First-principles data

bare Cu(111), ordered monolayer of the thiol C6H5F9S (R-SH → RS* + ½ H2, R = 1H,1H,2H,2H-perfluorohexyl) | BEEF-vdW on rev-vdW-DF2 geometries (remark: not checked against measurements; without the metal adatoms that real thiolates bind; a small difference, which magnifies errors) | grafting energy per additional molecule between grafting densities of 2.60 and 3.04 nm⁻² (negative = favourable) -2.1 eV | grafting energy per additional molecule between grafting densities of 3.04 and 3.64 nm⁻² (negative = favourable) -1.2 eV